Computed values

* RhHF5 adsorbed on Rh(111): rev-vdW-DF2 shortest bond from adsorbate Rh to surface Rh 2.71 Å, shortest bond from adsorbate F to surface Rh 2.12 Å, shortest bond from adsorbate H to surface Rh 1.75 Å, longest Rh-F bond length within the adsorbate 2.02 Å, Rh-H bond length within the adsorbate 1.92 Å